Computed values

According to r2SCAN with core polarisation, the NV⁻ center in diamond with Ge at the cap site and 0.57% ¹³C under (+2, +1, 0)% strain has an A_iso(¹³C, C1) of 152 MHz.

According to VASP (HSE06) and PyCCE, the negatively charged NV center in cubic SiC with Sn at both a side site and a back site, a strain of (+1.2%, +0.6%, 0%) and isotopic abundances of 5.82% ¹³C and 1% ²⁹Si has an A_iso(¹³C, C1) of 121 MHz, a nuclear memories per centre of 0.708 and a T2,Ramsey of 1.11 µs.

At the DFT code (PBE, 216 sites) and PyCCE level, 3C-SiC:NV⁻ (3% C-13, 6% Si-29) with one back Sn at an applied strain of (+1.2, +1.2, 0)% shows an A_iso(¹³C, C1) of 65.8 MHz, a nuclear memories per centre of 0.984, a T2,Ramsey of 0.427 µs and a T2 (Hahn echo) of 1.02 ms.